First-principles data

[r²SCAN] IrGe in Pnma: D_calc = 14.07 g/cc, E_hull (compound itself excluded from the hull) = -15 meV atom⁻¹, cohesive energy = 5.84 eV per atom, density of states at the Fermi level = 0.52 per eV per atom
[r²SCAN] ordered Sr0.2Ca0.8O in I4/m: D_calc = 3.76 g/cc, E_hull (compound itself excluded from the hull) = 24 meV atom⁻¹, cohesive energy = 5.58 eV per atom
[r²SCAN+rVV10] CdSrCs2I6 in P2_1/c: D_calc = 4.74 g/cc, E_hull (compound itself excluded from the hull) = 5 meV atom⁻¹, cohesive energy = 2.89 eV per atom
[r²SCAN+rVV10] CoRuWTe6 in P63mc: D_calc = 8.32 g/cc, E_hull (compound itself excluded from the hull) = 153 meV atom⁻¹, cohesive energy = 3.99 eV per atom, density of states at the Fermi level = 0.50 per eV per atom
[r²SCAN] Hf2PdO5 in P1: D_calc = 9.36 g/cc, E_hull (compound itself excluded from the hull) = 84 meV atom⁻¹, cohesive energy = 6.79 eV per atom
[r²SCAN] ScCo2In in Fm-3m: D_calc = 7.48 g/cc, E_hull (compound itself excluded from the hull) = 60 meV atom⁻¹, cohesive energy = 4.19 eV per atom, density of states at the Fermi level = 0.55 per eV per atom
[r²SCAN] Sc6Mn3Ni6RuGa2 in C2/m: D_calc = 6.39 g/cc, E_hull (compound itself excluded from the hull) = 48 meV atom⁻¹, cohesive energy = 4.56 eV per atom, density of states at the Fermi level = 0.65 per eV per atom
[r²SCAN+rVV10] K3SbSe4 in R3c: D_calc = 3.67 g/cc, E_hull (compound itself excluded from the hull) = -30 meV atom⁻¹, cohesive energy = 3.07 eV per atom
[r²SCAN] MgAg2O2 in P-1: D_calc = 6.28 g/cc, E_hull (compound itself excluded from the hull) = 54 meV atom⁻¹, cohesive energy = 3.85 eV per atom, density of states at the Fermi level = 0.05 per eV per atom
[r²SCAN] RbN in C2/m: D_calc = 2.15 g/cc, E_hull (compound itself excluded from the hull) = 6 meV atom⁻¹, cohesive energy = 2.90 eV per atom, density of states at the Fermi level = 0.51 per eV per atom
[r²SCAN+rVV10] HfZrSnO5 in Cmc21: D_calc = 6.41 g/cc, E_hull (compound itself excluded from the hull) = 250 meV atom⁻¹, cohesive energy = 6.79 eV per atom
[r²SCAN] Ru2Sr7O12 in R32: D_calc = 5.29 g/cc, E_hull (compound itself excluded from the hull) = -14 meV atom⁻¹, cohesive energy = 5.34 eV per atom
[r²SCAN+U+rVV10] Ni2CuBiO6 in R3: D_calc = 7.56 g/cc
[r²SCAN] CoNiKSe2 in C222: D_calc = 5.02 g/cc, E_hull (compound itself excluded from the hull) = 37 meV atom⁻¹, density of states at the Fermi level = 0.12 per eV per atom
[r²SCAN] Y2Si in Pnma: D_calc = 4.46 g/cc, E_hull (compound itself excluded from the hull) = 55 meV atom⁻¹, cohesive energy = 4.94 eV per atom, density of states at the Fermi level = 0.37 per eV per atom
[r²SCAN+U] RuFeY2O7 in Imma: D_calc = 5.70 g/cc, density of states at the Fermi level = 0.008 per eV per atom
[r²SCAN] WNbZrN5 in P2_1/c: D_calc = 6.85 g/cc, cohesive energy = 6.53 eV per atom
[r²SCAN+rVV10] Mg5CBi2 in I-4m2: D_calc = 5.18 g/cc, E_hull (compound itself excluded from the hull) = 68 meV atom⁻¹, cohesive energy = 2.86 eV per atom, density of states at the Fermi level = 0.11 per eV per atom
[HSE06] Sc5AsP3 in Cm: D_calc = 3.52 g/cc, E_hull (compound itself excluded from the hull) = 49 meV atom⁻¹
[r²SCAN+rVV10] Sc3Se5 in P-1: D_calc = 4.48 g/cc, E_hull (compound itself excluded from the hull) = 40 meV atom⁻¹, cohesive energy = 5.08 eV per atom
[r²SCAN] Al3Co2FeMn in I4mm: D_calc = 6.20 g/cc, cohesive energy = 4.37 eV per atom, density of states at the Fermi level = 0.409 per eV per atom
[r²SCAN+rVV10] ordered In0.5Ga1.5Se3 in P1: D_calc = 5.11 g/cc, E_hull (compound itself excluded from the hull) = 17 meV atom⁻¹, cohesive energy = 3.47 eV per atom
[r²SCAN] Fe2TcP in I-4: D_calc = 8.29 g/cc, E_hull (compound itself excluded from the hull) = 57 meV atom⁻¹, cohesive energy = 5.03 eV per atom, density of states at the Fermi level = 0.58 per eV per atom
[r²SCAN+rVV10] MnYB in Cmcm: D_calc = 5.05 g/cc, cohesive energy = 4.96 eV per atom, density of states at the Fermi level = 0.456 per eV per atom